Calculated properties

Q: What does RPBE//rev-vdW-DF2 give for the reaction SiIN(CH3)2* → SiN(CH3)2* + I* on Si-terminated HfSi(210) (axes b < c < a) (remark: no saddle was found on the path)?
A: The energy of the proposed path's top above the adsorbed reactant is 0.13 eV.

Q: What does optB88-vdW//rev-vdW-DF2 give for the dissociation step *Al(C₂H₅)F₂ → *AlF₂ + *C₂H₅ on the (110) facet of CoAl terminated by both Al and Co (remark: the same calculation in rev-vdW-DF2 missed its lab check; an earlier saddle may be higher; no saddle was found on the path)?
A: The energy of the proposed path's top above the adsorbed reactant is 0.31 eV and the energy of the proposed path's top relative to the gas-phase reactant is -1.54 eV.

Task: estimate the RPBE//rev-vdW-DF2 result for the reaction ZnF2* → ZnF* + F* on W(110) (remark: an adsorbate has partly split; no saddle, as the path falls straight to the products).
Answer: energy of the proposed path's top above the adsorbed reactant 0.16 eV

Task: estimate the r2SCAN+rVV10//rev-vdW-DF2 result for the reaction Mo(PF2)(PF3)3* → Mo(PF2)(PF3)2* + PF3* on Mo(110) (remark: the same calculation in rev-vdW-DF2 missed its lab check; no saddle, as the path falls straight to the products).
Answer: energy of the proposed path's top above the adsorbed reactant 0.41 eV

Q: What does RPBE//rev-vdW-DF2 give for the reaction Cu(hfac)(cod)* → Cu(cod)* + hfac* on Cu(111) (cod: 1,5-cyclooctadiene, hfac: hexafluoroacetylacetonate) (remark: no saddle was found on the path; the reactant is unbound in this method, so this means little)?
A: The energy of the proposed path's top above the adsorbed reactant is 1.13 eV.

Task: estimate the r2SCAN+rVV10//rev-vdW-DF2 result for the reaction Rh(Me-amd)(CO)2* → Rh(CO)2* + Me-amd* on Si-terminated MnP-type RhSi(011) (axes b < a < c) (Me-amd: N,N'-dimethylacetamidinate) (remark: the same calculation in rev-vdW-DF2 missed its lab check; no saddle, as the path falls straight to the products; the top lies below the separated reactants or products).
Answer: energy of the proposed path's top above the adsorbed reactant -0.03 eV and energy of the proposed path's top relative to the gas-phase reactant -4.04 eV

Q: What does RPBE//rev-vdW-DF2 give for the reaction Zn(Me-amd)* → Zn* + Me-amd* on Ir(111) (Me-amd: N,N'-dimethylacetamidinate) (remark: no saddle was found on the path)?
A: The energy of the proposed path's top above the adsorbed reactant is 0.00 eV.

Task: estimate the r2SCAN+rVV10//rev-vdW-DF2 result for the bond-breaking step that turns adsorbed AlHI into adsorbed AlI plus hydrogen adatom on Al/Sc-terminated Al₃Sc(111) (remark: the same calculation in rev-vdW-DF2 missed its lab check; no saddle, as the path falls straight to the products).
Answer: energy of the proposed path's top above the adsorbed reactant 0.32 eV

Task: estimate the rev-vdW-DF2 result for the reaction Ru(CH3NC(CH2)NCH3)(Me-amd)* → Ru(Me-amd)* + CH3NC(CH2)NCH3* on Ru(10-11) (Me-amd: N,N'-dimethylacetamidinate) (remark: this method missed its lab check; no saddle was found on the path).
Answer: energy of the proposed path's top above the adsorbed reactant 1.85 eV

Q: What does RPBE//rev-vdW-DF2 give for the dissociation step *Rh(C₂H₄)(PF₃)₂ → *Rh(PF₃)₂ + *C₂H₄ on the (110) facet of RhAl terminated by both Al and Rh (remark: no saddle was found on the path; the top lies below the separated reactants or products)?
A: The energy of the proposed path's top above the adsorbed reactant is -0.05 eV.

Q: What does optB88-vdW//rev-vdW-DF2 give for the reaction AlCpI2* → AlI2* + (Cp)* on Al-terminated γ-TiAl(110) (remark: the same calculation in rev-vdW-DF2 missed its lab check; no saddle was found on the path)?
A: The energy of the proposed path's top above the adsorbed reactant is 0.61 eV and the energy of the proposed path's top relative to the gas-phase reactant is -1.33 eV.

Task: estimate the r2SCAN+rVV10//rev-vdW-DF2 result for the reaction Al(CH3CH(CH2)CH3)(Cp)* → Al(CH3CH(CH2)CH3)* + (Cp)* on Al-terminated θ-CuAl2(001) (remark: the same calculation in rev-vdW-DF2 missed its lab check; a bond is so stretched that an adsorbate may be little more than its pieces; the path may not begin at the reactant's pose; no saddle was found on the path).
Answer: energy of the proposed path's top above the adsorbed reactant 0.02 eV

Task: estimate the r2SCAN+rVV10//rev-vdW-DF2 result for the bond-breaking step that turns adsorbed SiHI₂ into adsorbed SiI₂ plus hydrogen adatom on Ni/Si-terminated NiSi(111) (remark: the same calculation in rev-vdW-DF2 missed its lab check; the surface itself rearranges; no saddle, as the path falls straight to the products).
Answer: energy of the proposed path's top above the adsorbed reactant 0.05 eV

Task: estimate the optB88-vdW//rev-vdW-DF2 result for SiN(CH₃)₂(ads) → N(CH₃)₂(ads) + Si(ads) on CoSi(100) (Co/Si termination) (remark: the same calculation in rev-vdW-DF2 missed its lab check; no saddle was found on the path).
Answer: energy of the proposed path's top above the adsorbed reactant 0.29 eV

Task: estimate the r2SCAN+rVV10//rev-vdW-DF2 result for the elementary step Al(C₂H₅)₂I* + * → Al(C₂H₅)I* + C₂H₅* on Al-terminated Al₃Ta(110) (remark: the same calculation in rev-vdW-DF2 missed its lab check; no saddle was found on the path; the top lies below the separated reactants or products).
Answer: energy of the proposed path's top above the adsorbed reactant 0.04 eV and energy of the proposed path's top relative to the gas-phase reactant -1.90 eV

Q: What does RPBE//rev-vdW-DF2 give for the reaction NbH(Cp)* → NbH* + (Cp)* on Si-terminated NbSi2(10-12) (remark: no saddle, and the path may rise further)?
A: The energy of the proposed path's top above the adsorbed reactant is 2.83 eV.